bare TiN(100) versus amorphous Si3N4 with 4.3 NH2 and 4.3 NH per nm², initial uptake of bis(ethylcyclopentadienyl)ruthenium after the inhibitor trimethoxy(phenyl)silane (100 Pa; a layer with a one-molecule gap in each cell wherever it stays), precursor at 10 Pa
functional: transition-state theory on rev-vdW-DF2//r2SCAN+rVV10 (no better than guessing on published processes)
remark: this method missed its lab check on sticking probabilities; first steps on ideal surfaces, not a film's selectivity; one patch of a glass that a learned potential made; the limits are for a further step that takes 1 s or no time; the slab has a lower form; this approach missed its lab check on selectivity; uptake on Si3N4 is rough; uptake on TiN(100) is rough
lower limit of the base-10 logarithm of the rate of uptake on TiN(100) relative to that on Si3N4 at 250 °C: 12.1
lower limit of the base-10 logarithm of the rate of uptake on TiN(100) relative to that on Si3N4 at 350 °C: 10.2
upper limit of the base-10 logarithm of the uptake rate on TiN(100) relative to Si3N4 at 250 °C: 15.2
upper limit of the base-10 logarithm of the uptake rate on TiN(100) relative to Si3N4 at 350 °C: 12.9